Calculated properties

Calculations on a sheet of Ga<sub>2</sub>TeSe (P3m1) (layer number N = 1) with PBE+D3(BJ) yield an enthalpy of formation of -0.3 eV atom⁻¹.